We ran ωB97M-V/SMD//B3LYP-D4 on the second transition state in the aqueous cleavage of the Si-O bond of Si(CH2SiH3)(OH)2-OSiH3 (a cluster model of a low-k film or a silane's monolayer) by HF2⁻ (3 further explicit waters, etchant at 1 mol/L, associative path; at this point: 3 H transfers) and found that its WBI(Si–O_leaving) is 0.68, its charge of the central Si in Knizia's intrinsic atomic orbital scheme is 1.81 e and its IAO-derived partial atomic charge on the O being displaced is -1.01 e.
When the second transition state in the aqueous cleavage of the Si-O bond of Si(CH3)(OH)2-OSiH3 (a cluster model of a low-k organosilicate) by F⁻ with NH4⁺ (3 further explicit waters, etchant at 1 mol/L, its parts already together, associative path; at this point: Si-O breaks) is calculated with ωB97M-V/SMD//B3LYP-D4, the WBI(Si–O_leaving) is 0.23, the charge of the central Si in Knizia's intrinsic atomic orbital scheme is 1.83 e and the IAO-derived partial atomic charge on the O being displaced is -1.04 e.